RPBE-D3//r2SCAN+rVV10 gives Nb(NMe2)5 adsorbed on hydroxylated α-Al2O3(0001), with 15.3 bridging OH per nm² (molecularly adsorbed at 0.73 per nm²) (remark: not checked against measurements) an adsorption energy (negative if bound) of -0.94 eV.

PBE0-D3(BJ) gives gaseous B(OiPr)3 a dipole moment of 0.06 D, a HOMO energy of -7.90 eV, a calculated HOMO-LUMO gap of 7.71 eV, a zero-point energy of 793.7 kJ/mol, a standard entropy at 298 K of 528 J/(mol K) and a harmonic wavenumber of the strongest infrared band of 1442 cm-1.

r2SCAN+rVV10//rev-vdW-DF2 predicts that SiIOCH(CH3)2(a) → SiOCH(CH3)2(a) + I(a) on the Si-terminated (111) face of TiSi2, Strukturbericht C54 (remark: the same calculation in rev-vdW-DF2 missed its lab check; no saddle, as the path falls straight to the products) has an energy of the proposed path's top above the adsorbed reactant of 0.45 eV.

rev-vdW-DF2 predicts that CO* on O-precovered Ru(10-15), 8.9 O nm⁻² (1.35 nm² surface supercell) (remark: the search may have missed a lower arrangement of the layer) has a shortest bond from adsorbate C to surface Ru of 1.91 Å and a C-O bond length within the adsorbate of 1.15 Å.